Calculated properties

Mn substituting for Cu (site 2 of 2) in Rb2Cu2TiTe4 (C222) (1 in 8) was studied in r²SCAN, where its ΔE_sub equals -0.16 eV. a (10-10)-oriented IrRu2Sc3 surface (P-3m1) (film thickness 11.7 Å) was studied in MS-PBEl, where its DOS within ~0.2 eV of EF equals 0.562 states/eV per atom. Within r²SCAN, a (10-10)-oriented AuGa3Ge2La3 surface (P-62m) (film thickness 12.6 Å) is found to have a DOS within ~0.2 eV of EF of 0.381 states/eV per atom. Ir3O8W (Immm) was studied in GGA-PBEsol, where its DOS within ~0.4 eV of EF equals 0.444 states/eV per atom. Within r²SCAN, the (311) facet of calcium difluoride (CaF2) (Fm-3m) (film thickness 16.3 Å) is found to have an ionization potential of 7.67 eV. Experiment gives CaF2 (Fm-3m) an ionisation energy of 11.96 eV (printed as work function, counted from valence band top). Within BEEF-vdW, a neutral Zr-on-Pb antisite defect (Zr_Pb) in Pb3SbZr5 (P6_3/mcm) (36-atom simulation cell, with respect to the elemental phases) (remark: doubtful: it includes the strain energy of another functional's geometry) is found to have a ΔEf of 1.42 eV. MoPt2S3Se2Te (P1) was studied in r2SCAN+rVV10, where its E_f equals -0.40 eV/atom. In4S3Sb4Se (Cm) was studied in OFR2 (remark: doubtful: it includes the strain energy of another functional's geometry), where its ΔH_mix relative to InSbSe (Pm) and InSbS (Pm) equals 0.207 meV/atom. A neutral Nb vacancy (V_Nb) in F6NbZn (R-3) (32-atom simulation cell, with respect to the elemental phases) was studied in SevenNet-0 (machine-learned potential), where its ΔEf equals 7.14 eV. a (001)-oriented CrFe2Pd8 surface (C2/m) (film thickness 11.6 Å) was studied in r²SCAN (remark: not the ground state), where its average nearest-neighbour interatomic distance equals 2.595 angstrom, its film thickness (nucleus to nucleus) equals 11.02 angstrom and its shortest interatomic distance equals 2.458 angstrom. The (110) surface of TiHfNbC3 (I4mm) (4.5 Å film) was studied in PET-OMAD-S (machine-learned potential), where its surface energy σ equals 1.82 J m⁻². CdPb2STe2 (P-3m1) was studied in optB86b-vdW (remark: doubtful: it includes the strain energy of another functional's geometry), where its E_f equals -0.44 eV/atom. Within r2SCAN+rVV10, CaMnCl6 (C2) is found to have an average electron effective mass of 1.66 m_e. Ca replacing Sr (Ca_Sr) (9-fold site) in strontium digermanide (SrGe2) (Pnma) (substitution level 1/8) was studied in TPSSh, where its calculated max. energy gap near EF equals 0.755 eV and its calculated energy gap between occupied and unoccupied states equals 0.755 eV. Bi replacing Ge (Bi_Ge) in magnesium orthogermanate (Mg2GeO4) (Imma) (doped with 12.5% bismuth) was studied in r2SCAN+D3(BJ)-ATM, where its total magnetic moment per cell equals 1 μB and its largest on-site spin moment equals 0.178 μB. a (11-20)-oriented MnNiSn surface (P6_3/mmc) (film thickness 8.6 Å) was studied in r2SCAN+rVV10, where its surface energy σ equals 1.37 J m⁻².